Simulation summary

When IrRhCoNi (space group R3m) is calculated with DFT (PBEsol), the longitudinal speed of sound in a polycrystal is 5.795 km/s, the transverse speed of sound in a polycrystal is 3.199 km/s and the elastic Debye temperature is 459.1 K. When P on the Se site (6-fold site) in Rb₂BaSn₂Se₄ (space group C2/m) (1 out of 12) is calculated with HSE06 hybrid DFT, the calculated widest gap near the Fermi level is 0.844 eV and the calculated gap between filled and empty levels is 0.000 eV. When the (100) facet of LaScPt₂Zn (space group I4̄m2) (8.1-Å-thick slab) is calculated with r2SCAN meta-GGA, the surface energy is 1.26 J/m2. We ran DFT (PBEsol) on Nb on the Ti site in TiNi₂Cu (space group Pmmn) (1 out of 8) and found that its substitution energy is 0.58 eV. When As substituting for O in TiO2-II (space group Pbcn) (1 in 32) is calculated with r2SCAN meta-GGA, the net spin moment of the cell is 1 μB and the largest spin moment on one atom is 0.347 μB. We ran r2SCAN meta-GGA on AgCo4MnTe5Se3 (space group Cm) and found that its net moment is 0.29 μB/atom. We ran rev-vdW-DF2 on orthorhombic CuGeO3 (space group Pmma) and found that its net moment is 0.19 μB/atom. When the (001) facet of LaIrIn₂ (space group Cmcm) (8.1-Å-thick slab) is calculated with r2SCAN meta-GGA, the surface energy is 1.14 J/m2. When the (100) facet of Mg₂HfGa₅ (space group I4/mmm) (10.0-Å-thick slab) is calculated with PET-OMAD-S (machine-learned potential), the surface energy is 0.90 J/m2. When the (110) surface of VPdAu (space group I4mm) (5.8 Å film) is calculated with HSE06 hybrid DFT, the calculated band gap is 0.00 eV. When a neutral Li vacancy (next to 4 Li and 4 Mg) in Li2MgSi (space group F-43m) (64-atom cell) is calculated with HSE06 hybrid DFT, the largest spin moment on one atom is 0.025 μB. When Au substituting for Ag (site 1 of 2) in PtAg3 (space group I4/mmm) (1 in 24) is calculated with HSE06 hybrid DFT, the density of states within about 0.4 eV of the Fermi level is 0.223 states/eV per atom. We ran DFT-LDA on a neutral F monovacancy (site 2 of 2) in PdO₂F₂ (space group P1̄) (cell size N_atoms = 30) and found that its net spin moment of the cell is 0.999 μB and its largest spin moment on one atom is 0.148 μB. When the (010) facet of PtSn₂ (space group P2₁/c) (13.1-Å-thick slab) is calculated with HSE06 hybrid DFT, the calculated band gap is 0.00 eV. When Hg on the Ga site in D03 Fe₃Ga (space group Fm3̄m) (25% Hg-doped) is calculated with v2-sregTM (remark: doubtful: the average over energy may be far from the value at the Fermi level itself, and can even change the other way), the density of states within about 0.4 eV of the Fermi level is 0.868 states/eV per atom and the spin polarisation near the Fermi level is -42.43 %. When neutral interstitial H in Sr₂CuSi (space group R3m) (supercell size: 28 atoms, reference: pure elements) is calculated with optB88-vdW (remark: doubtful: it includes the strain energy of another functional's geometry), the defect formation energy is -0.74 eV.